We ran HSE06 on ZnTeO4 [F-43m] and found that its computed lowest direct bandgap is 3.92 eV.

When Mg6VO8 [Fm-3m] is calculated with HSE06, the computed lowest direct bandgap is 2.95 eV, the ρ is 3.65 g/cm3 and the ΔE vs. competing phases is 36 meV per atom.